Calculated properties

formula & space group & method & remark & result \\
\hline
cadmium manganese telluride (Cd$_2$MnTe$_3$) & P6$_3$mc & SOGGA & not the ground state & directionally averaged hole effective mass (harmonic mean) 0.190 m0; maximum spin magnetic moment on a single atom 4.256 μ_B \\
LaTeF & P4/nmm & SOGGA & - & directionally averaged hole effective mass (harmonic mean) 0.364 m0 \\
BiSbF$_6$ & Amm2 & EV93 & doubtful & directionally averaged hole effective mass (harmonic mean) 2.538 m0 \\
Sb$_2$Sc$_2$SeS$_3$Te$_2$ & Cm & rVV10 & doubtful & directionally averaged hole effective mass (harmonic mean) 0.400 m0 \\
Zr$_3$PtS$_3$Se$_5$ & P3m1 & r2SCAN+rVV10 & - & directionally averaged hole effective mass (harmonic mean) 0.291 m0 \\
Ca$_2$SnSe$_2$S & Imm2 & TASK & - & directionally averaged hole effective mass (harmonic mean) 0.273 m0 \\
intermetallic TiAuAl & F-43m & LDA & doubtful & directionally averaged hole effective mass (harmonic mean) 0.364 m0 \\
Al$_3$In$_3$SbAs$_5$ & Cm & HSE06 & - & directionally averaged hole effective mass (harmonic mean) 0.203 m0; maximum zone-centre phonon frequency ω$_{max}$ of the modelled cell 361.9 1/cm; excess enthalpy over a mechanical mixture of Cm In$_6$SbAs$_5$ and Cm Al$_6$SbAs$_5$ -0.382 meV per atom \\
BiSO & I4/mmm & PBEsol & doubtful: the gap is so narrow that the bands may be inverted & directionally averaged hole effective mass (harmonic mean) 0.256 m0 \\
platinum tin selenide (PtSnSe) & Pca2$_1$ & PBEsol & doubtful: the gap is so narrow that the bands may be inverted & directionally averaged hole effective mass (harmonic mean) 0.353 m0 \\
silver lead cadmium chloride (Ag$_2$PbCdCl$_6$) & R3 & SOGGA & doubtful & directionally averaged hole effective mass (harmonic mean) 1.598 m0 \\
YAgOSe & P4/nmm & r2SCAN & doubtful & directionally averaged hole effective mass (harmonic mean) 0.509 m0 \\